DFT results

Q: What does PBEsol give for Zr3IrPdIn3 (P-6)?
A: The formation energy per atom is -0.63 eV per atom.

Task: estimate the r2SCAN result for FeRh2Al3 (P4/mmm) ([100]–[001] shear strain: +5.4%).
Answer: avg. NN distance rNN 2.469 Å, d_min(Fe–first shell) 2.424 Å and maximum first-shell bond length around iron 2.503 Å

Task: estimate the r2SCAN+rVV10 result for InHgO (Cmme) (remark: doubtful: it includes the strain energy of another functional's geometry).
Answer: formation energy per atom -0.21 eV per atom

Task: estimate the r2SCAN result for HfV2C2 (R-3m) (+1.5% uniaxial strain along [11-20]).
Answer: DOS within ~0.2 eV of EF 0.392 states/eV per atom, total energy per atom referenced to zero strain 3.041 meV atom⁻¹ and axial stress under uniaxial loading (tensile positive) 5.530 GPa

Q: What does MVS give for Ni5Al6 (Immm) (-1% biaxial strain in the (001) plane)?
A: The DOS within ~0.4 eV of EF is 0.392 states/eV per atom.

Task: estimate the r2SCAN result for Ag2HgSnS2Se2 (Cm).
Answer: formation energy per atom -0.29 eV per atom

Q: What does HSE06 give for Ta2W3 (I4/mmm)?
A: The DOS within ~0.2 eV of EF is 0.463 states/eV per atom, the VRH shear modulus G is 100.2 GPa, the Young's modulus (Voigt–Reuss–Hill average) is 268.2 GPa, the second-order elastic constant C11 is 458.0 GPa, the second-order elastic constant C12 is 190.7 GPa and the second-order elastic constant C13 is 188.1 GPa.
When Ta0.4W0.6 (alloy, Im-3m) is measured, the Young's modulus is 290 GPa (polycrystal, powder metallurgy, read from smoothed curve).

Q: What does GLLB-SC give for C16H11IO (P1) (at 2 GPa)?
A: The reciprocal of the direction-averaged inverse hole effective mass is 2.053 m0.